Calculated properties

With rev-vdW-DF2, we obtain for adsorbed atomic I on Si-terminated tetragonal-phase MoSi2(112) precovered with 7.3 × 10¹⁴ Si atoms/cm² (cell cross-section 1.24 nm^2) (remark: the surface itself rearranges; the layer rearranges into a lower form than its reference; the search may have missed a lower arrangement of the layer) a shortest I-Si distance (adsorbate I, surface Si) of 2.55 angstrom. With rev-vdW-DF2, we obtain for SiI3N(C(CH3)(NCH(CH3)2))(CH(CH3)2)/CoSi2(111) (Si-terminated) (remark: a lower, chelated state may have been missed) a shortest I-Si distance (adsorbate I, surface Si) of 2.97 angstrom, a longest C-C bond length in the adsorbate of 1.53 angstrom, a longest C-N bond length in the adsorbate of 1.50 angstrom, a d_N–Si of the adsorbed species of 1.71 angstrom and a longest Si-I bond length in the adsorbate of 2.55 angstrom. Calculations on surface-bound I2 on silicon-terminated tetragonal WSi2(112) with rev-vdW-DF2 (remark: some starts fell apart, so it may be short-lived) yield a shortest I-Si distance (adsorbate I, surface Si) of 2.57 angstrom and a d(I–I) in the adsorbate of 2.98 angstrom. With rev-vdW-DF2, we obtain for SiBr3I on the silicon-terminated (021) surface of C49-phase TiSi2 (lattice parameters a < c < b) a shortest I-Si distance (adsorbate I, surface Si) of 2.88 angstrom, a shortest I-Ti distance (adsorbate I, surface Ti) of 2.95 angstrom, a longest Br-Si bond length in the adsorbate of 2.26 angstrom and a d_Si–I of the adsorbed species of 2.68 angstrom. Calculations on SiH3I on the Ni/Si-terminated (111) surface of NiSi with rev-vdW-DF2 yield a shortest I-Si distance (adsorbate I, surface Si) of 3.01 angstrom, a longest Si-H bond length in the adsorbate of 1.49 angstrom and a d_Si–I of the adsorbed species of 2.50 angstrom. With rev-vdW-DF2, we obtain for SiBr3I adsorbed on Si-terminated ZrSi2(021) (axes c < a < b) a shortest I-Si distance (adsorbate I, surface Si) of 3.01 angstrom, a shortest I-Zr distance (adsorbate I, surface Zr) of 3.05 angstrom, a longest Br-Si bond length in the adsorbate of 2.25 angstrom and a d_Si–I of the adsorbed species of 2.63 angstrom. With rev-vdW-DF2, we obtain for atomic I on Si-terminated IrSi(011) (axes b < a < c) a shortest I-Si distance (adsorbate I, surface Si) of 2.49 angstrom.